First-principles data

With the Wannier-Mott model (on r²SCAN's masses and permittivity), we obtain for ZnInGaS4 [#82] (remark: by the Wannier-Mott model) a computed excitonic binding energy entering the optical bandgap of 0.07 eV.
Calculations on CaPbO3 [Pnma] with the Wannier-Mott model (on r²SCAN's masses and permittivity) (remark: by the Wannier-Mott model) yield a computed excitonic binding energy entering the optical bandgap of 0.15 eV.
Calculations on Li5Mg3GeN5 [#1] with the Wannier-Mott model (on r²SCAN's masses and permittivity) (remark: by the Wannier-Mott model) yield a computed excitonic binding energy entering the optical bandgap of 0.14 eV.
Calculations on MgAl2Te4 [#82] with the Wannier-Mott model (on r²SCAN's masses and permittivity) (remark: by the Wannier-Mott model) yield a computed excitonic binding energy entering the optical bandgap of 0.09 eV.